First-principles data

In7BSe20 (Cm) | r2SCAN+rVV10 | theoretical band gap: 1.31 eV
tetragonal ZrTa₃C₄ (I4/mmm), dilute Si impurity | LDA | heat of solution of Si on C's site: 3.07 eV | heat of solution of Si on C's site at saturation: 3.39 eV | change of volume by one atom of Si on C's site: 10.6 Å³
Mg2ZnO3 (Cmc21) | HSEsol | theoretical least direct gap: 4.26 eV | density: 3.87 g/cm³ | energy above competing phases: 81 meV/atom
BaAu12 (I4/mmm) | RPBE (remark: +0.03 eV on another face) | adsorption energy of H by RPBE: -0.17 eV